Simulation summary

| formula | symmetry | functional | result |
|---|---|---|---|
| RhTe2Br | C2/m | r2SCAN+rVV10 shifted to the HSE06 gap | refractive index at long wavelengths 3.62; electronic permittivity 13.1; refractive index at 589 nm 4.56; birefringence at long wavelengths 0.670; birefringence at 589 nm 2.175; onset of direct absorption at 1 per μm 1.27 eV |
| CrAl2Li3O6 | C2/m, #12 | r2SCAN+U | hole mass (at 12° from a) 2.7 m_e; hole mass (at 12° from the normal to the ab plane) 9.3 m_e; hole mass (along b) 11 m_e |
| FeDy2C4 | Ibam, #72 | r²SCAN | elastic constant (C11) 324 GPa; elastic constant (C12) 143 GPa; elastic constant (C13) 50.4 GPa; elastic constant (C22) 208 GPa; elastic constant (C23) 68.0 GPa; elastic constant (C33) 364 GPa |
| Sn3PtPd2Y3 | P-62m, #189 | r²SCAN | bulk modulus 108 GPa |